Computed values

formula, symmetry, theory, polycrystalline shear modulus in the Voigt-Reuss-Hill approximation [GPa], aggregate Young's modulus Y (VRH) [GPa], elastic modulus C11 [GPa], elastic modulus C12 [GPa], elastic modulus C13 [GPa], elastic modulus C33 [GPa]
RuTlF₆, R-3m, PBEsol, 7.28, 19.31, 32.38, 15.45, 9.15, 34.14